Computed values

[PBEsol] GaSb (gallium(III) antimonide): cell volume per atom = 29 Å³ per atom
[MACE-MPA-0 (machine-learned potential)] CeRh2P2 (P4/nmm): cell volume per atom = 17 Å³ per atom